Calculated properties

[vdW-DF3-opt2] B1 cerium monosulfide: spin moment of Ce = 0.00 μB; vs expt.: ordered moment = 0.57 μB (cubic, for Ce, 4.2 K)
[vdW-DF3-opt2] Ga2Sn2S5 (Pna2_1): calculated least direct gap = 1.60 eV